DFT results

| crystal | functional | remark | Em of the substitutional Ti–Ir vacancy pair along [001] [eV] | Em of the substitutional Ti–Ir vacancy pair along [1-20] [eV] | Ti interstitial/interstitialcy migration energy, [001] direction [eV] | Ti interstitial/interstitialcy migration energy, [1-20] direction [eV] |
|---|---|---|---|---|---|---|
| Ti diffusion along the Σ5 (210)[001] symmetric tilt grain boundary in fcc Ir | RPBE | the same calculation in r2SCAN missed its lab check | 1.58 | 1.74 | 1.44 | 1.74 |